Computed values

Within r2SCAN+rVV10, single V atom on freestanding pristine hexagonal bilayer SiO2 (at its landing site) is found to have an atoms-in-molecules (AIM) charge on V of 0.13 e, a Hirshfeld magnetic moment of V of 4.66 Bohr magnetons, a net spin magnetization of 5 Bohr magnetons and a r_min(V–O) of 2.29 Å.